Computed values

r²SCAN predicts that KNaCdO2 (C2/m) has an average atomic basin volume of potassium from Bader analysis of 20.4 Å3, an average atomic basin volume of sodium from Bader analysis of 8.5 Å3, an average atomic basin volume of cadmium from Bader analysis of 23.9 Å3 and an average atomic basin volume of oxygen from Bader analysis of 18.3 Å3.